DFT (PBEsol) gives NaBeP(11-20) (P-6m2) (slab thickness = 20.1 Å) an electron affinity χ of 3.58 eV.